Computed values

We ran r²SCAN+rVV10 on Ru replacing Co at the coincidence interface between the Si-terminated (111) face of CoSi2 and a graphene bilayer (lowest-energy configuration, one solute atom per 1.10 nm² of interface, 3:7 surface-cell coincidence, in-plane rotation of 10.9°, in-plane strains of 0.1% and 0.1% in the graphene) (remark: an idealized interface, with no sites tried inside the graphene) and found that its distance from the Ru solute to the nearest Si atom is 2.36 Å, its atoms-in-molecules (AIM) charge of the Ru solute atom is -1.34 e and its V_Vor(Ru solute) is 15.0 Å³.